Simulation summary

| formula | symmetry | method | average distance d_avg from F to the 3 nearest atoms [angstrom] | average distance d_avg from H to the 3 nearest atoms [angstrom] |
|---|---|---|---|---|
| Mg2Zn2H5F3 | #8 | GGA-PBE | 2.069 | 1.920 |